According to r2SCAN+rVV10//rev-vdW-DF2, Si₂Cl₆(ad) → 2 SiCl₃(ad) on Si-terminated NbSi₂(101̄2), precovered with 7.8 Cl per nm² (surface cell area 1.53 nm²) (remark: the same calculation in rev-vdW-DF2 missed its lab check on clean surfaces' barriers; the surface itself rearranges; counts from the reactant's rearranged layer; the top may be too high, as its layer is in a higher form than the reactant's; only an estimate, as no saddle converged) has an ETS relative to the gas-phase reactant of 4.62 eV.